| Formula | Space group | System | Method | Remark | Result |
|---|---|---|---|---|---|
| ordered Sr$_{0.25}$Ca$_{0.75}$Ag$_{2}$ | C2 | - | PET-OMAD-S (machine-learned potential) | - | atomic volume 22.8 Å³ per atom |
| Ag$_{6}$Ga$_{8}$In | R-3 | neutral gallium vacancy defect (v$_\text{Ga}$) (9-fold site), 30-atom cell, from the pure elements | HSE06 | doubtful: it includes the strain energy of another functional's geometry | defect formation energy 0.34 eV |